r2SCAN+rVV10 run on orthorhombic SnRbBr3 (Pnma) finished: mass that the first step gives off as Br = 27.0 %
DFT-r2SCAN run on cubic CaRbF3 finished: density = 3.44 g/cm³, energy above competing phases = -8 meV/atom, cohesive energy = 4.81 eV/atom; vs measured: density 3.429 g/cm³ (cubic perovskite, 298 K, X-ray density)
DFT-HSE06 run on SrCaCu2P2 (P63/mmc) finished: volume = 19.8 Å³/atom
optB86b-vdW run on hexagonal GeAs (P63/mmc) finished: density = 5.21 g/cm³, states at Fermi level = 0.11 per eV per atom; vs measured: GeAs (tetragonal high-pressure phase (distorted NaCl), quenched, I4mm): density 6.1 g/cm³ (X-ray density)
r2SCAN+U+rVV10 fit to orders run on Fe2OCl4 (Cmc21), transition: Néel finished: Curie-Weiss temperature by the fit to orders = -1160 K, magnon bandwidth by the fit to orders = 104 meV, magnon speed by the fit to orders = 30.4 km/s
DFT-r2SCAN run on tetragonal PdRhBaAs2 (I4/mmm) (remark: the magnetic order is undecided) finished: net magnetic moment = 0.07 μB/atom
DFT-PBE run on rhombohedral ordered Cs0.5Rb0.5I (R-3m) finished: calculated least direct gap = 3.81 eV
r2SCAN+D4 run on orthorhombic HgSi2H6 (Pnnm) finished: net magnetic moment = 0.00 μB/atom